Computed values

RuSrTeO₆ (P312), -1.5% biaxial strain in the (0001) plane | MACE-MPA-0+D3(BJ) (machine-learned potential) | volume 14.2 Å³/atom
CuPdCo₄ (P-6), +1.6% uniaxial strain along [11-20] | EAM (force field) | volume 12.0 Å³/atom
ordered In₀.₅Ga₀.₅BP₂ (C2), C2 order | r²SCAN | volume 16.7 Å³/atom
Pd₂Ba (P6/mmm) | GGA-PBEsol | volume 24.9 Å³/atom
ZrP₂O₆Cl₂ (P-3m1) | r²SCAN+D3(BJ) | volume 15.8 Å³/atom
Zn₃N₂ (P6₃/mmc) | r²SCAN | volume 11.7 Å³/atom
stannite SnCdCu₂S₄, -1% uniaxial strain along [110] | r²SCAN | volume 21.1 Å³/atom
ordered Ti₀.₂₅Hf₀.₇₅S₁.₅Se₀.₅ (R-3m) | GGA-PBEsol | volume 21.9 Å³/atom